1. a single W adatom on θ-TaN(0001), with a full layer of NH in the places of the next N: rev-vdW-DF2 (remark: an idealized termination) shortest distance to an H atom at the transition state of the lowest-barrier hop 1.77 Å, Δz from the clean surface's topmost atom, at the saddle point of the hop with the lowest activation energy 0.31 Å, Bader charge at the transition state of the lowest-barrier hop 1.50 e, absolute value of the Hirshfeld-projected spin moment on the adatom, easiest-hop TS 1.17 μB
2. Y/Ru(0001) (single adatom, 1 ML H in fcc hollows): r²SCAN+rVV10 shortest distance to an H atom at the transition state of the lowest-barrier hop 2.09 Å, Δz from the clean surface's topmost atom, at the saddle point of the hop with the lowest activation energy 1.16 Å, Bader charge at the transition state of the lowest-barrier hop 1.58 e, absolute value of the Hirshfeld-projected spin moment on the adatom, easiest-hop TS 0.00 μB
3. isolated Ge adatom on H-terminated 4H-SiC(0001) (one H per topmost Si): r²SCAN+rVV10 shortest distance to an H atom at the transition state of the lowest-barrier hop 1.75 Å, Δz from the clean surface's topmost atom, at the saddle point of the hop with the lowest activation energy 1.40 Å, Bader charge at the transition state of the lowest-barrier hop 0.10 e, absolute value of the Hirshfeld-projected spin moment on the adatom, easiest-hop TS 1.47 μB
4. one adsorbed sodium atom on a dimerized Ge(100)-(2×1) surface whose dimer atoms each carry a single hydrogen atom: r²SCAN+rVV10 (remark: may depend on the cell and k-mesh) shortest distance to an H atom at the transition state of the lowest-barrier hop 2.92 Å, Δz from the clean surface's topmost atom, at the saddle point of the hop with the lowest activation energy -0.60 Å, Bader charge at the transition state of the lowest-barrier hop 0.89 e, absolute value of the Hirshfeld-projected spin moment on the adatom, easiest-hop TS 0.00 μB
5. a single Ag adatom on TiN(111), with a full layer of NH in the places of the next N: r²SCAN+rVV10 (remark: an idealized termination) shortest distance to an H atom at the transition state of the lowest-barrier hop 2.26 Å, Δz from the clean surface's topmost atom, at the saddle point of the hop with the lowest activation energy 1.83 Å, Bader charge at the transition state of the lowest-barrier hop -0.29 e, absolute value of the Hirshfeld-projected spin moment on the adatom, easiest-hop TS 0.00 μB